Simulation summary

1. Cs7Cu7O12(O2)2 (space group P-1): r2SCAN+U calculated smallest direct band-gap energy Eg,dir 1.26 eV, calculated band gap in the presence of spin-orbit coupling 1.24 eV
2. λ-praseodymium borate: HSE06 (remark: 4f levels left out) calculated smallest direct band-gap energy Eg,dir 6.35 eV
3. PtS (space group P42/m): r2SCAN calculated smallest direct band-gap energy Eg,dir 0.54 eV [expt.: PtS (P42/mmc): optical gap 0.8 eV (300 K, direct)]
4. CaTaSbO6 (space group P312): HSE06 calculated smallest direct band-gap energy Eg,dir 5.03 eV, calculated band gap in the presence of spin-orbit coupling 4.80 eV, mass density 6.01 g/cm3, E_compound − E_competing phases 55 meV per atom
5. trifluorosulfonium tetrafluoroborate (space group R3, no. 146): HSE06 calculated smallest direct band-gap energy Eg,dir 7.58 eV
6. BeSiF6 (space group R-3, no. 148): HSE06 calculated smallest direct band-gap energy Eg,dir 11.11 eV
7. Te8S (space group C2, no. 5): HSE06 calculated smallest direct band-gap energy Eg,dir 0.80 eV
8. LiAg3Si2O6 (space group C2/m): HSE06 calculated smallest direct band-gap energy Eg,dir 2.52 eV
9. Cu4B4TeSe7 (space group P1): HSE06 calculated smallest direct band-gap energy Eg,dir 2.77 eV, calculated band gap in the presence of spin-orbit coupling 2.44 eV, mass density 5.77 g/cm3, E_compound − E_competing phases 42 meV per atom
10. CuAu3Ga2Al2Te8 (space group P2/m): HSE06 calculated smallest direct band-gap energy Eg,dir 1.27 eV
11. AlHS (space group R3m, no. 160): HSE06+D3 calculated smallest direct band-gap energy Eg,dir 4.86 eV, mass density 1.84 g/cm3, E_compound − E_competing phases 102 meV per atom
12. Sr2CdO3 (space group P-3m1, no. 164): HSE06 calculated smallest direct band-gap energy Eg,dir 3.85 eV
13. La2(SeO3)2(SeO4) (space group C2/c, no. 15): HSE06 calculated smallest direct band-gap energy Eg,dir 5.35 eV
14. lead titanate (space group P63mc, no. 186): r2SCANh calculated smallest direct band-gap energy Eg,dir 3.40 eV, calculated band gap in the presence of spin-orbit coupling 3.23 eV, mass density 7.81 g/cm3, E_compound − E_competing phases 44 meV per atom [expt.: PbTiO3 (P4mm): density 7.9 g/cm³ (single crystal)]
15. chalcopyrite lithium indium telluride: HSE06 calculated smallest direct band-gap energy Eg,dir 2.29 eV, mass density 4.72 g/cm3, E_compound − E_competing phases -44 meV per atom [expt.: band gap 1.5 eV (tetragonal, direct), density 4.87 g/cm³ (tetragonal)]
16. LiZrPtTl (space group F-43m, no. 216): r2SCAN+rVV10 calculated smallest direct band-gap energy Eg,dir 1.86 eV